Calculated properties

compound; space group; case; method; remark; result
CuB2GeO6; No. 148; cell parameters taken from CdB2GeO6; DFT (PBEsol); -; "electronic density of states near the Fermi level (within about 0.2 eV) 0.473 states/eV per atom; spin polarization near the Fermi level -99.91 %; max. atomic spin moment m_s 0.639 Bohr magnetons"
MgCu2SnTe4; Amm2; -; hybrid DFT (HSE06); -; electronic density of states near the Fermi level (within about 0.2 eV) 0.122 states/eV per atom
Fe5Ir4; No. 139; +1.2% [110]/[001] shear strain; DFT (r2SCAN); not the ground state; "electronic density of states near the Fermi level (within about 0.2 eV) 0.911 states/eV per atom; spin polarization near the Fermi level -6.10 %; max. atomic spin moment m_s 2.840 Bohr magnetons"
Ni2AgCu5; No. 12; (010) plane strained biaxially by +2%; hybrid DFT (HSE06); -; "electronic density of states near the Fermi level (within about 0.2 eV) 0.258 states/eV per atom; spin polarization near the Fermi level -13.37 %; max. atomic spin moment m_s 0.884 Bohr magnetons"
Pd2FeCo; No. 44; cell parameters taken from Mn2FeCo; DFT (PBEsol); -; "electronic density of states near the Fermi level (within about 0.2 eV) 1.064 states/eV per atom; average band velocity magnitude at E_F 2.317 10⁵ m/s; spin polarization near the Fermi level -36.53 %; max. atomic spin moment m_s 2.621 Bohr magnetons; magnetocrystalline anisotropy per atom (positive favours an easy axis over an easy plane) -0.079 meV/atom; magnetocrystalline anisotropy constant K (K > 0 for an easy axis) -1.177 MJ/m³"
Pb2Cd2SeTe3; I4/mmm; -; DFT (LDA); -; electronic density of states near the Fermi level (within about 0.2 eV) 0.297 states/eV per atom
Ti5Se4; No. 87; 5 GPa; r2SCAN+SOC; -; electronic density of states near the Fermi level (within about 0.2 eV) 0.659 states/eV per atom
BaTiH4; No. 166; -; hybrid DFT (HSE06); -; "electronic density of states near the Fermi level (within about 0.2 eV) 0.288 states/eV per atom; Hill-averaged shear modulus G_H 33.26 GPa; Young's modulus (Voigt–Reuss–Hill average) 84.35 GPa; elastic constant C11 80.86 GPa; elastic constant C12 32.91 GPa; elastic constant C13 46.83 GPa"
ScVFe2C; No. 123; -; hybrid DFT (HSE06); doubtful: a missing or small moment may come from starting with too little spin, or none; electronic density of states near the Fermi level (within about 0.2 eV) 0.546 states/eV per atom
Pt3Cu2; No. 166; 20 GPa; hybrid DFT (HSE06); -; electronic density of states near the Fermi level (within about 0.2 eV) 0.464 states/eV per atom
Ba2IrPdO6; No. 225; -; mBEEF; -; electronic density of states near the Fermi level (within about 0.2 eV) 1.351 states/eV per atom
GeWSSe3; No. 6; -; rVV10; -; electronic density of states near the Fermi level (within about 0.2 eV) 0.217 states/eV per atom
RhPtAl2; No. 225; -; SCAN+rVV10; -; "electronic density of states near the Fermi level (within about 0.2 eV) 0.632 states/eV per atom; average band velocity magnitude at E_F 4.810 10⁵ m/s"
In3Al2N2As3; No. 160; (0001) plane strained biaxially by +2.4%; DFT (PBEsol); -; "electronic density of states near the Fermi level (within about 0.2 eV) 0.078 states/eV per atom; strain energy E_s 10.46 meV/atom; mean in-plane stress σ_∥ (positive = tensile) 3.348 GPa"
Cu2ZnGeSTe3; No. 8; (001) plane strained biaxially by +1.2%; DFT (PBEsol); -; "electronic density of states near the Fermi level (within about 0.2 eV) 0.074 states/eV per atom; strain energy E_s 1.426 meV/atom; mean in-plane stress σ_∥ (positive = tensile) 0.812 GPa"
HfTiZr4Si4; P4/m; +2% biaxial strain in the (001) plane; r2SCAN+SOC; -; "electronic density of states near the Fermi level (within about 0.2 eV) 0.827 states/eV per atom; strain energy E_s 11.51 meV/atom; mean in-plane stress σ_∥ (positive = tensile) 4.728 GPa"
Sc4Bi2PSe; No. 123; -; DFT (PBEsol); -; "electronic density of states near the Fermi level (within about 0.2 eV) 0.302 states/eV per atom; Hill-averaged shear modulus G_H 44.41 GPa; Young's modulus (Voigt–Reuss–Hill average) 111.9 GPa; elastic constant C11 180.9 GPa; elastic constant C12 26.14 GPa; elastic constant C13 26.47 GPa"
Sr2Cr2O5; No. 47; ferromagnetic (001) planes stacked antiferromagnetically; DFT (LDA); doubtful; "electronic density of states near the Fermi level (within about 0.2 eV) 0.492 states/eV per atom; spin polarization near the Fermi level -27.43 %; max. atomic spin moment m_s 2.308 Bohr magnetons"
V4Mo3; No. 166; -; DFT (PBEsol); -; electronic density of states near the Fermi level (within about 0.2 eV) 0.849 states/eV per atom
NiCo4Ge2; No. 166; (0001) plane strained biaxially by +0.75%; HISS; -; "electronic density of states near the Fermi level (within about 0.2 eV) 0.290 states/eV per atom; spin polarization near the Fermi level -19.79 %; max. atomic spin moment m_s 1.856 Bohr magnetons"
CaPt6B2; P6/mmm; -; PBEsol+SOC; -; electronic density of states near the Fermi level (within about 0.2 eV) 0.311 states/eV per atom
Sc3CoCu2; P4/mmm; -; PBEsol+SOC; -; "electronic density of states near the Fermi level (within about 0.2 eV) 0.743 states/eV per atom; max. atomic spin moment m_s 0.376 Bohr magnetons; max. abs. orbital moment on a single atom 0.024 Bohr magnetons"
Co2Pt2Ni3; No. 12; under uniaxial strain of +2.4% in the [010] direction; DFT (LDA); -; "electronic density of states near the Fermi level (within about 0.2 eV) 1.183 states/eV per atom; spin polarization near the Fermi level -60.65 %; max. atomic spin moment m_s 1.707 Bohr magnetons"
Pd2MnGa; No. 225; -; DFT (r2SCAN); -; "electronic density of states near the Fermi level (within about 0.2 eV) 0.428 states/eV per atom; average band velocity magnitude at E_F 7.692 10⁵ m/s; spin polarization near the Fermi level -17.97 %; max. atomic spin moment m_s 4.102 Bohr magnetons"
Mo3Rh; No. 223; -; vdW-DF3-opt1; -; electronic density of states near the Fermi level (within about 0.2 eV) 1.365 states/eV per atom
LuRuZn4; No. 216; -; hybrid DFT (HSE06); doubtful: the average over energy may be far from the value at the Fermi level itself, and can even change the other way; electronic density of states near the Fermi level (within about 0.2 eV) 0.369 states/eV per atom
YSc2InN; No. 123; (100) plane strained biaxially by -1.5%; DFT (PBEsol); -; "electronic density of states near the Fermi level (within about 0.2 eV) 0.440 states/eV per atom; strain energy E_s 6.598 meV/atom; mean in-plane stress σ_∥ (positive = tensile) -3.780 GPa"
CuHf; Pm-3m; -; WC; -; "electronic density of states near the Fermi level (within about 0.2 eV) 1.455 states/eV per atom; average band velocity magnitude at E_F 2.632 10⁵ m/s"
Ru3Rh3Al2; No. 47; -; DFT (PBEsol); -; electronic density of states near the Fermi level (within about 0.2 eV) 1.171 states/eV per atom
Pd2CuSn; P4/mmm; -; DFT (PBEsol); -; electronic density of states near the Fermi level (within about 0.2 eV) 0.598 states/eV per atom
Ta4TiFe; C2/m; -; DFT (PBEsol); -; "electronic density of states near the Fermi level (within about 0.2 eV) 1.071 states/eV per atom; max. atomic spin moment m_s 0.272 Bohr magnetons"
TiAu4; I4/m; -; AM05; -; electronic density of states near the Fermi level (within about 0.2 eV) 0.708 states/eV per atom